TiNiIrSn (space group I-4m2, #119) by r²SCAN+rVV10 -> formation energy -0.5 eV/atom
Sn2ZrS4Se2 (space group P3m1, #156) by r²SCAN+D3(BJ) -> formation energy -0.9 eV/atom
Zr6GaSi (space group Pm-3, #200) by PBEsol -> formation energy -0.4 eV/atom
Ru2Ge (space group Fm-3m, #225) by r²SCAN -> formation energy 0.2 eV/atom
Sc9NiPd2 (space group Immm, #71) by PET-OMat-S (machine-learned potential) -> formation energy -0.4 eV/atom
Ag6InSn (space group Fm-3m) by rev-vdW-DF2 (remark: doubtful: it includes the strain energy of another functional's geometry) -> formation energy 0.0 eV/atom
Pd3S2 (space group R32) by MACE-MPA-0 (machine-learned potential) -> formation energy -0.2 eV/atom
HfRuI6 (space group P-31m, #162) by rVV10 -> formation energy -0.9 eV/atom
Cu2CdSnS2Te2 (space group Fmm2, #42) by r²SCAN+SOC -> formation energy -0.4 eV/atom
Ti3Nb3Pt2 (space group Pmm2, #25) by HSE06 -> formation energy -0.7 eV/atom
TaVSn2 (space group I4mm, #107) by MS-B86bl -> formation energy 0.0 eV/atom
Ca2PtAu5Al4 (space group Cmmm, #65) by PBEsol -> formation energy -0.6 eV/atom
BaZn (space group R-3m, #166) by LDA (remark: doubtful: it includes the strain energy of another functional's geometry) -> formation energy -0.1 eV/atom
MgHf2In (space group Fm-3m) by r²SCAN-L -> formation energy 0.1 eV/atom
In2GeO (space group I-42d) by SOGGA -> formation energy -0.4 eV/atom
LaCu (space group P63/mmc) by MS-PBEl -> formation energy -0.1 eV/atom